We ran PET-OMat-S (machine-learned potential) on InAlP2 (I-42d) (+3% biaxial strain in the (001) plane, other dimensions held) (remark: without LO-TO splitting) and found that its top optical phonon is 390 cm⁻¹.
We ran DFT-PBEsol on orthorhombic Hg2CuBSe2S2 (Pmn21) and found that its lowest optical phonon at the zone centre (negative if imaginary) is 22.92 cm⁻¹.
We ran DFT-PBEsol on orthorhombic Sn2TlMn3Ti6 (Cmmm) and found that its volume is 15.9 Å³ per atom.
We ran DFT (r2SCAN) on trigonal Bi3Sb2Te (P-3m1) and found that its density of states within about 0.2 eV of the Fermi level is 0.590 states/eV per atom.